Computed values

Q: What does PET-OMAD-S (machine-learned potential) give for bismuth oxytelluride (I4/mmm) (uniaxial [110] strain of +1%)?
A: The volume is 19.9 Å³ per atom.